Calculated properties

DFT (r2SCAN) predicts that ScCuSi (Pnma) has a volume of 15.5 Å³/atom. DFT (r2SCAN) predicts that rhombohedral Al2CaO4 (R-3m) has a calculated band gap of 3.17 eV. rev-vdW-DF2 gives rhombohedral Al2MgTe4 (R-3m) a density of 4.47 g/cm³ and an energy above competing phases of 33 meV/atom. DFT (r2SCAN) gives tetragonal GaZnRbSb2O8 (P42/m) a net moment of 0.00 μB/atom. DFT (r2SCAN) predicts that a neutral O vacancy in SiTeO5 (C2/c) (O-rich) has a defect formation energy of 2.72 eV. hybrid DFT (HSE06) gives triclinic Al2Be3ZnAg2Te8 (P1) a calculated band gap of 2.55 eV. hybrid DFT (HSE06) gives Cs2RaO2 (R-3m) a calculated least direct gap of 2.77 eV. DFT (r2SCAN) gives triclinic FeLaGe2 (P-1) a density of 6.97 g/cm³, an energy above competing phases of 45 meV/atom, a cohesive energy of 4.64 eV/atom and a states at Fermi level of 0.41 per eV per atom. DFT (r2SCAN) gives the orthorhombic Pd3As2P4 (100) surface (Pbca) an adsorption energy of whole H2S in r2SCAN of -0.35 eV. a learned potential, on a structure that the potential relaxed and DFT didn't gives K2Zr7N10 (C2/m) a volume by a learned potential, on a structure that it relaxed and DFT didn't of 14.25 Å³ per atom, a formation energy by a learned potential, on a structure that it relaxed and DFT didn't of -1.430 eV per atom and an energy above rivals by a learned potential, on a structure that it relaxed and DFT didn't of 84 meV per atom. r²SCAN, from the Fermi surface predicts that cubic CoY (Pm-3m) has a mean plasma frequency of 3.31 eV. DFT (r2SCAN) gives the (021) surface of PtGa3 (Cmcm) a surface energy of 0.63 J/m2. DFT (r2SCAN) gives tetragonal BiCoHf2 (P4/nmm) a volume of 21.8 Å³/atom. DFT (r2SCAN) predicts that the (211) surface of Cr3B2 (P4/mbm) has a surface energy of 3.02 J/m2. r²SCAN+rVV10 gives the orthorhombic Ga7P7H3Cl3 (010) surface (Pmn21) a semilocal electron affinity of 4.44 eV and a semilocal ionisation energy of 6.58 eV. r²SCAN+rVV10 gives monoclinic Bi15NdSbOSe10 (Pm) (remark: 4f moments left out) a net moment of 0.00 μB/atom. DFT (r2SCAN) predicts that hexagonal Nb2Ba4O9 (P63/m) has an energy of formation of -3.15 eV/atom. DFT (r2SCAN) gives the tetragonal ZrGeO4 (001) surface (I41/a) a surface energy of 1.14 J/m2. hybrid DFT (HSE06) gives Fe2O3 (Ia-3) a calculated least direct gap of 3.10 eV, a density of 5.13 g/cm³ and an energy above competing phases of 39 meV/atom. In the lab, Fe2O3 (corundum, R-3c) shows a smallest direct gap of 2.58 eV (photoelectrochemical spectral response). In the lab, Fe2O3 (hematite, R-3c) shows a density of 5200 kg/m³, or 5.2 g/cm³ (293 K). DFT (r2SCAN) predicts that cubic Ti7AlN8 (Fm-3m) has an elongation of the equilibrium shape of 1, a flatness of the equilibrium shape of 1, a share of the equilibrium shape on its main form of face of 100 %, a mean surface energy of the equilibrium shape of 1.50 J/m² and a formation energy of a 5 nm particle of -1.702 eV per atom. r²SCAN+rVV10 predicts that orthorhombic HgAgZr4Hf2 (Pmmm) has a shear modulus of 59 GPa and a Young's modulus of 150 GPa. r²SCAN+rVV10 predicts that CaSnSe2 (I41/amd) has an energy of formation of -1.38 eV/atom. DFT (r2SCAN) gives tetragonal BiSnW12Ta9 (P4mm) a density of 16.95 g/cm³, an energy above competing phases of 44 meV/atom, a cohesive energy of 7.57 eV/atom and a states at Fermi level of 0.44 per eV per atom. hybrid DFT (HSE06) gives monoclinic BaB4N5H (P21/c) a calculated band gap of 3.76 eV. r²SCAN+rVV10 predicts that tetragonal Al2MgGeAs4 (I-4) has a density of 3.98 g/cm³, an energy above competing phases of 34 meV/atom and a cohesive energy of 3.65 eV/atom. r²SCANh gives monoclinic MoV2TiO10 (P21) a calculated least direct gap of 3.18 eV, a density of 3.16 g/cm³ and an energy above competing phases of 9 meV/atom. DFT (r2SCAN) gives orthorhombic Mg7Y (Cmcm) a density of 2.24 g/cm³, an energy above competing phases of 40 meV/atom, a cohesive energy of 2.03 eV/atom and a states at Fermi level of 0.60 per eV per atom. hybrid DFT (HSE06) gives monoclinic V3P2O8 (P21/c) a volume of 11.6 Å³/atom. r²SCAN+rVV10 predicts that tetragonal VO5As (P4/n) has a bulk modulus of 50 GPa. r²SCAN+rVV10 gives rhombohedral Bi5Pt5Y3 (R3m) a density of 12.13 g/cm³, an energy above competing phases of 165 meV/atom, a cohesive energy of 5.07 eV/atom and a states at Fermi level of 0.27 per eV per atom. r²SCAN, against HSE06's band edges predicts that fluorine in an interstitial position in akimotoite (MgSiO3) (R-3) has a defect's donor level, below the conduction-band bottom of 5.31 eV, a defect's acceptor level, above the valence-band top of 2.83 eV and a defect's deepest level, from the nearer band edge of 2.83 eV. DFT (r2SCAN) predicts that the (10-17) surface of Li3Rh3Pd2In2 (R-3m) has a surface energy of 1.45 J/m2.